Crystal & Symmetry & Case & Method & Remark & Result \\
\hline
Pd$_4$Au$_4$Ag & - & (100) slab, thickness ≈ 8 Å, indices referred to the ordered cell, Li substituted for the outermost Au & DFT-HSE06 & doubtful & DOS near E$_F$ (about ±0.2 eV) 0.406 states/eV per atom \\
Ta$_2$Al (1 0 1) surface & I4/mcm & 13.9 Å slab & DFT-HSE06 & - & DOS near E$_F$ (about ±0.2 eV) 0.560 states/eV per atom \\
CaScPt$_2$Ga$_2$ (11-20) surface & P-3m1 & 4.4 Å slab & DFT-PBEsol & - & DOS near E$_F$ (about ±0.2 eV) 0.770 states/eV per atom \\
ordered Ge$_{0.4}$Si$_{0.6}$C & Imm2 & - & DFT-PBEsol & - & DOS near E$_F$ (about ±0.2 eV) 0.148 states/eV per atom \\
FeCo$_3$Pt (0 1 0) surface & P2$_1$/m & 3.6 Å slab & DFT-PBEsol & - & DOS near E$_F$ (about ±0.2 eV) 1.260 states/eV per atom; degree of spin polarisation around E$_F$ -69.66 %; highest spin magnetic moment among all atomic sites 2.920 μB \\
La$_2$RhSn$_4$ (0 1 0) surface & Amm2 & 6.9 Å slab & DFT-HSE06 & doubtful: the cell's symmetry or starting geometry may have kept it from a lower structure & DOS near E$_F$ (about ±0.2 eV) 0.666 states/eV per atom \\
WIr2Al & - & (110) film, about 10 Å thick, with Cu for the outermost Al & DFT-PBEsol & - & DOS near E$_F$ (about ±0.2 eV) 0.608 states/eV per atom \\
Zr$_4$SnC$_2$Sb (11-20) surface & P-6m2 & 5.1 Å slab & DFT-PBEsol & doubtful & DOS near E$_F$ (about ±0.2 eV) 0.639 states/eV per atom \\
Ru$_7$Co (11-20) surface & P-6m2 & 6.7 Å slab & N12 & - & DOS near E$_F$ (about ±0.2 eV) 1.489 states/eV per atom; degree of spin polarisation around E$_F$ -6.25 %; highest spin magnetic moment among all atomic sites 1.416 μB \\
LaRh$_2$Si$_2$N (1 0 0) surface & I4/mmm & 8.0 Å slab & SOGGA & - & DOS near E$_F$ (about ±0.2 eV) 0.467 states/eV per atom \\
Zr5Fe4Rh & P4/mmm & (101) surface, 6.2 Å film & DFT-PBEsol & - & DOS near E$_F$ (about ±0.2 eV) 1.058 states/eV per atom; degree of spin polarisation around E$_F$ -15.93 %; highest spin magnetic moment among all atomic sites 2.265 μB \\
Co2PdNi4 & R-3m & (11-20) surface, 5.0 Å film & DFT-PBEsol & - & DOS near E$_F$ (about ±0.2 eV) 1.554 states/eV per atom; degree of spin polarisation around E$_F$ -79.10 %; highest spin magnetic moment among all atomic sites 1.981 μB \\
Sr$_2$TcO$_4$ (0 0 1) surface & I4/mmm & 6.4 Å slab & DFT (LDA) & - & DOS near E$_F$ (about ±0.2 eV) 0.363 states/eV per atom \\
Nb$_2$MnPd (1 1 0) surface & P4/mmm & 8.1 Å slab & DFT-HSE06 & - & DOS near E$_F$ (about ±0.2 eV) 0.501 states/eV per atom \\
YPt$_4$Ge & - & (001) slab, thickness ≈ 14 Å, indices referred to the ordered cell, La substituted for the outermost Y & WC & - & DOS near E$_F$ (about ±0.2 eV) 0.400 states/eV per atom \\
WRh8 & - & (110) film, about 11 Å thick ({100} on the underlying cubic axes), with Pd for the outermost Rh & DFT-PBEsol & - & DOS near E$_F$ (about ±0.2 eV) 0.946 states/eV per atom \\
Y$_2$PTe & R-3m & - & DFT-PBEsol & - & DOS near E$_F$ (about ±0.2 eV) 0.365 states/eV per atom; mean Fermi velocity ⟨v$_F$⟩ 6.022 10⁵ m/s \\
CoPt$_2$Cu (11-20) surface & R3m & 4.0 Å slab & DFT-PBEsol & doubtful & DOS near E$_F$ (about ±0.2 eV) 1.234 states/eV per atom; degree of spin polarisation around E$_F$ -54.16 % \\
MnRhAs (11-20) surface & P6$_3$mc & 4.0 Å slab & DFT-r2SCAN & - & DOS near E$_F$ (about ±0.2 eV) 0.676 states/eV per atom; degree of spin polarisation around E$_F$ -7.87 %; highest spin magnetic moment among all atomic sites 4.112 μB \\
PtAgCu$_5$Al (11-20) surface & R3m & 10.4 Å slab & DFT-HSE06 & - & DOS near E$_F$ (about ±0.2 eV) 0.258 states/eV per atom \\
BaPd$_2$InGe (1 0 0) surface & P4/nmm & 6.7 Å slab & HSEsol & - & DOS near E$_F$ (about ±0.2 eV) 0.434 states/eV per atom \\
PdAuCu$_3$ (0 0 1) surface & C2/c & 8.7 Å slab & DFT-PBEsol & - & DOS near E$_F$ (about ±0.2 eV) 0.316 states/eV per atom \\
V$_3$Ga$_2$ & - & (100) slab, approximately 10 Å thick & HISS & - & DOS near E$_F$ (about ±0.2 eV) 0.491 states/eV per atom \\
Nb6Ni7 & - & (10-11) film, about 8 Å thick, with Ti for the outermost Nb & DFT-PBEsol & - & DOS near E$_F$ (about ±0.2 eV) 1.234 states/eV per atom \\